DFT results

Cs3Nb2AsSe11 (No. 9) by DFT-PBE → formation enthalpy -0.78 eV/atom
EuF2 (europium fluoride) (No. 225) by r2SCANh (remark: without LO-TO splitting) → top zone-centre optical mode 288 cm^-1